{"formula": "Cl loss from adsorbed NiCl₂ to give NiCl* and Cl* on the Ni/Si termination of NiSi(111) after preadsorption of 5.2 I atoms nm⁻²", "case": "surface cell area 1.16 nm²", "xc": "optB88-vdW//rev-vdW-DF2", "remark": "this method puts whole depositions too far uphill; the layer rearranges into a higher form than its reference, and a lower one may exist; it may split as it lands", "energy of reaction with all species adsorbed separately [eV]": -0.62}
{"formula": "elementary step cyclo[CH(SiI)CHCHCHCH]* → cyclo[CH(Si)CHCHCHCH]* + I* on Si-terminated HfSi (210), axes b < c < a", "xc": "RPBE//rev-vdW-DF2", "remark": "not checked against measurements", "energy of reaction with all species adsorbed separately [eV]": 0.15}
{"formula": "bare a-Al₂O₃ slab", "case": "ligand transfer O* + MoF6 → O-MoF5* + F*, which hands F to a top Al atom (originally bonded to 3 O), 1.11 nm² surface cell", "xc": "RPBE//r2SCAN+rVV10", "remark": "not checked against measurements; one patch of a glass that a learned potential made", "energy of the product relative to the separated reactants [eV]": -1.51}
{"formula": "reaction Mo((CH3)3CN)2(N(CH3)2)* → Mo((CH3)3CN)2* + N(CH3)2* on Si-terminated Mo5Si3(110)", "xc": "r2SCAN+rVV10//rev-vdW-DF2", "remark": "this method puts whole depositions too far uphill", "energy of reaction with all species adsorbed separately [eV]": -1.51}
{"formula": "Ti(CH₃)₂(ads) → Ti(CH₂)(CH₃)(ads) + H(ads) on Ti₅Si₃(0001) with mixed Si/Ti termination", "xc": "r2SCAN+rVV10//rev-vdW-DF2", "remark": "this method puts whole depositions too far uphill; run without spin, with rev-vdW-DF2's change with spin added; the program warned about an electronic state", "energy of reaction with all species adsorbed separately [eV]": -0.94}
{"formula": "the reaction SiH3CH3* → CH3* + SiH3* on Si-terminated tetragonal WSi2(112) precovered with 4.8 CH3 per nm²", "case": "1.24 nm² cell", "xc": "optB88-vdW//rev-vdW-DF2", "remark": "not checked against measurements", "energy of reaction with all species adsorbed separately [eV]": 0.82}
{"formula": "reaction SiCl* → Cl* + Si* on Ru/Si-terminated CsCl-type RuSi(110) precovered with 14.4 Si per nm²", "case": "surface cell area 0.97 nm²", "xc": "r2SCAN+rVV10//rev-vdW-DF2", "remark": "not checked against measurements; the surface itself rearranges; an adsorbed state may be short-lived", "energy of reaction with all species adsorbed separately [eV]": 0.22}
{"formula": "otherwise H-terminated Si(001)-(2×1) with rebonded SB steps", "case": "reaction SiCl3* + H* → SiCl2* + HCl(g) (elimination from an adsorbed fragment; the group's Cl leaves with the other site's H, and its Si atom bonds to that site) at two neighbouring rebonded atoms at a step's foot (Si-SiCl3 and Si-H), 4.73 nm² surface cell", "xc": "HSE06-D3(BJ)//r2SCAN+rVV10", "remark": "not checked against measurements", "overall reaction energy, products separated [eV]": 2.03}
{"formula": "amorphous-phase InGaZnO₄", "case": "reaction Ga-O + HBr → Ga-Br + H-O of one molecule with one Ga-O bond, minimum encountered when sampling such bonds", "xc": "r2SCAN on r2SCAN+rVV10 geometries", "remark": "the same calculation in r2SCAN+rVV10 missed its lab check on reaction energies; a learned potential made the glass; the search is unsure in glasses with a metal; includes a lasting rearrangement of the glass", "net reaction energy E_rxn (reference: molecule in vacuum and empty glass matrix, negative values favorable) [eV]": -0.44}
{"formula": "the reaction H2* → 2 H* on Mo(110) precovered with 3.6 PF3 per nm²", "case": "1.12 nm² cell", "xc": "r2SCAN+rVV10//rev-vdW-DF2", "remark": "not checked against measurements; it may split as it lands", "energy of reaction with all species adsorbed separately [eV]": -1.15}
{"formula": "reaction AlH(dmap)* → Al(dmap)* + H* on Al-terminated NiAl(100)", "case": "dmap: 1-dimethylamino-2-propoxide", "xc": "optB88-vdW//rev-vdW-DF2", "remark": "this method puts whole depositions too far uphill", "energy of reaction with all species adsorbed separately [eV]": -0.04}
{"formula": "CC(O)CC(CF₂)O(ads) → CCCC(CF₂)O(ads) + O(ads) on Al/Cu-terminated η2-CuAl(001) in the b < c < a axis setting", "xc": "RPBE//rev-vdW-DF2", "remark": "not checked against measurements", "energy of reaction with all species adsorbed separately [eV]": -0.70}
{"formula": "reaction Ni(dmap)* → Ni* + dmap* on Al-terminated Ni2Al3(10-11)", "case": "dmap: 1-dimethylamino-2-propoxide", "xc": "rev-vdW-DF2", "remark": "this method puts whole depositions too far uphill", "energy of reaction with all species adsorbed separately [eV]": 0.20}
{"formula": "Ir(PF₃)* → Ir* + PF₃* on the Si-terminated IrSi(011) surface (b < a < c setting) with 16.5 Si nm⁻² preadsorbed", "case": "surface cell area 1.57 nm²", "xc": "rev-vdW-DF2", "remark": "this method puts whole depositions too far uphill; the surface itself rearranges; the layer rearranges into a higher form than its reference, and a lower one may exist", "energy of reaction with all species adsorbed separately [eV]": 0.83}
{"formula": "HfHNF* → HfHF* + N* on the Hf/N-terminated HfN(100) surface", "xc": "RPBE//rev-vdW-DF2", "remark": "this method puts whole depositions too far uphill", "energy of reaction with all species adsorbed separately [eV]": 2.52}
{"formula": "silicon (amorphous, hydrogenated, 10 at.% H, cell formula H₁₂Si₁₀₈)", "case": "reaction Si-H + H2S → Si-SH + H2 of one molecule with one Si-H bond, minimum encountered when sampling such bonds", "xc": "rev-vdW-DF2 on r2SCAN+rVV10 geometries", "remark": "the same calculation in r2SCAN+rVV10 missed its lab check on reaction energies; a learned potential made the glass; some cells of the glass have a lower form", "ΔEr (free gas + empty glass → reacted glass + free gaseous byproduct, < 0 if favorable) [eV]": -0.72}
{"formula": "PtF₆* + Al* → PtF₅* + AlF* on Pt(111)", "xc": "optB88-vdW//rev-vdW-DF2", "remark": "this method puts whole depositions too far uphill", "energy of reaction with all species adsorbed separately [eV]": -3.11}
{"formula": "organosilicate glass (SiCOH) with one methyl group to three Si (modelled as Si30C10O55H30)", "case": "reaction Si-O + HBr → Si-Br + H-O of one molecule with one Si-O bond, at one 1.63 Å bond picked for a low product, with the attacked Si bonded to 3 O and 1 C, and the leaving O to 2 Si at an angle of 151° to the bond", "xc": "r2SCAN+rVV10", "remark": "this method missed its lab check on reaction energies; the glass is a bond-switching model", "net reaction energy E_rxn (reference: molecule in vacuum and empty glass matrix, negative values favorable) [eV]": -0.34}
{"formula": "Ta(CH₃O)₅(NH)* → Ta(CH₃O)₅* + NH* on the N-terminated ε-TaN(10-11) surface", "xc": "RPBE//rev-vdW-DF2", "remark": "this method puts whole depositions too far uphill", "energy of reaction with all species adsorbed separately [eV]": -1.12}
{"formula": "a-C:H with a hydrogen content of 36 at.% (simulation cell C₉₆H₅₄)", "case": "reaction C=C + HCl → C(Cl)-CH of one molecule with one C=C bond, at one 1.34 Å bond picked for a low transition state, with the attacked C bonded to 3 C, and the double bond's other C to 1 H and 2 C at angles of 119° and 126° to the bond", "xc": "r2SCAN on r2SCAN+rVV10 geometries", "remark": "the same calculation in r2SCAN+rVV10 missed its lab check on reaction energies; the glass is a bond-switching model", "net reaction energy E_rxn (reference: molecule in vacuum and empty glass matrix, negative values favorable) [eV]": -0.26}
{"formula": "hydroxylated In₂O₃ (bixbyite) (111), 3.4 bridging OH/nm^2", "case": "reaction OH* + H2S → SH* + H2O (surface group's replacement), 1.78 nm² surface cell", "xc": "RPBE//r2SCAN+rVV10", "remark": "not checked against measurements; the product isn't quite the equation's", "energy of reaction between isolated reactants and isolated products [eV]": -0.45, "reaction energy to the adsorbed product state, referenced to the separated reactants, before desorption [eV]": -0.29, "energy cost of desorbing the gaseous product from the surface [eV]": -0.16}
{"formula": "B- and P-doped silica glass with B:P:Si = 3:2:14 (simulated as Si₂₈B₆P₄O₇₅)", "case": "reaction P-O + H2S → P-SH + H-O of one molecule with one P-O bond, one representative 1.57 Å P–O bond in a 123° P–O–Si linkage, with 4 O ligands on the attacked P and 1 P and 1 Si on the leaving O", "xc": "r2SCAN on r2SCAN+rVV10 geometries", "remark": "the same calculation in r2SCAN+rVV10 missed its lab check on reaction energies; the glass is a bond-switching model", "net reaction energy E_rxn (reference: molecule in vacuum and empty glass matrix, negative values favorable) [eV]": 0.95}
{"formula": "the reaction Zr(CH3CH(CH2)CH3)Br3* → Zr(CH3C(CH2)CH3)Br3* + H* on Al-terminated D023-ZrAl3(110)", "xc": "rev-vdW-DF2", "remark": "this method puts whole depositions too far uphill", "energy of reaction with all species adsorbed separately [eV]": 0.03}
{"formula": "the reaction HCOOH* → HCO* + OH* on Ir(111) precovered with 1.9 acac per nm²", "case": "1.61 nm² cell, acac: acetylacetonate", "xc": "r2SCAN+rVV10//rev-vdW-DF2", "remark": "not checked against measurements", "energy of reaction with all species adsorbed separately [eV]": -0.15}
{"formula": "transfer of one hydrogen atom from HCOOH* to the surface, leaving HCOO*, on Rh(111) initially covered with 1.9 EtCp groups/nm²", "case": "surface cell area 1.57 nm²", "xc": "r2SCAN+rVV10//rev-vdW-DF2", "remark": "not checked against measurements; the slab's lower magnetic state isn't used", "energy of reaction with all species adsorbed separately [eV]": -0.88}
{"formula": "elementary step CH₂NH* → CH₂* + NH* on RuAl(110) with mixed Al/Ru termination", "xc": "r2SCAN+rVV10//rev-vdW-DF2", "remark": "not checked against measurements; the slab's lower magnetic state isn't used", "energy of reaction with all species adsorbed separately [eV]": -0.52}
{"formula": "Ru(10-10) + 1.1 F nm⁻² (terrace)", "case": "etch step *RuO + *F → RuOF(g) (the Ru is an adatom, and takes F from the terrace), 0.92 nm² surface cell", "xc": "RPBE//r2SCAN+rVV10", "remark": "not checked against measurements; its electronic state is in doubt; r2SCAN+rVV10's magnetism here may be an artefact; the product is barely a minimum", "E_rxn to the adsorbed product state [eV]": 0.44}
{"formula": "cyclo[CH₂CH₂CHCHCH₂CHCHCH]* → cyclo[CH₂CHCHCH₂CHCHCHCH]* + H* on Al/Cu-terminated θ-CuAl₂(101)", "xc": "optB88-vdW//rev-vdW-DF2", "remark": "not checked against measurements; the surface itself rearranges", "energy of reaction with all species adsorbed separately [eV]": 0.39}
{"formula": "AlN(0001) covered with H", "case": "reaction SiH2Cl2(g) + H* → SiH2Cl* + HCl(g) (exchange with a surface group; the molecule's Si atom gives one of its own H atoms to the leaving group, and takes the surface's) at a surface Al atom, 0.75 ML H (per top-layer atom), cell area 1.00 nm²", "xc": "rev-vdW-DF2//r2SCAN+rVV10", "remark": "not checked against measurements; other bonds change too", "E(separated products) − E(separated reactants) [eV]": -0.77}
{"formula": "reaction ZrCpCl3* → Zr(cyclo[CCHCHCHCH])Cl3* + H* on Si-terminated ZrSi2(021) (axes c < a < b)", "xc": "r2SCAN+rVV10//rev-vdW-DF2", "remark": "this method puts whole depositions too far uphill", "energy of reaction with all species adsorbed separately [eV]": -0.38}
{"formula": "hydrogen-terminated Ge(110) surface", "case": "reaction H* + H* → H2(g) (recombinative desorption) at two top atoms that face each other across a trough (Ge-H and Ge-H), 1.36 nm² surface cell", "xc": "HSE06-D3(BJ)//r2SCAN+rVV10", "remark": "not checked against measurements", "overall reaction energy, products separated [eV]": 1.74, "reaction energy ΔE before by-product desorption, products adsorbed [eV]": 1.69, "energy cost of desorbing the gaseous product from the surface [eV]": 0.05}
{"formula": "β-Si3N4(0001) with 6.0 Cl and 6.0 NH per nm²", "case": "etch step (*N)2(*NH)SiCl + HCl(g) + H2O(g) → (*N)2SiCl2···*NH2 + H2O(g) (HCl adding across the Si-N back bond (to *NH), with H2O as the proton's relay), 1.50 nm² cell", "xc": "rev-vdW-DF2//r2SCAN+rVV10", "remark": "not checked against measurements; the by-product is still bonded", "E(adsorbed products) − E(separated reactants) [eV]": 1.38, "energy required to desorb the volatile reaction product [eV]": 0.27}